| compound | case | functional | remark | relative energy of the Sn interstitial or interstitialcy, referenced to the most stable Sn state there [eV] |
|---|---|---|---|---|
| Sn diffusion along the coincident-site Cu(111)/Al2O3(0001) heterointerface (Al-terminated α-Al2O3) | matched at 13:4 surface cells, rotated by 13.9°, Al2O3 strained by -4.2% and -4.2% | DFT-r2SCAN | this method missed its lab check; an idealized interface; metastable, as the host can rebuild around the defect; the cell's two interfaces act on each other across the thin layer | 0.97 |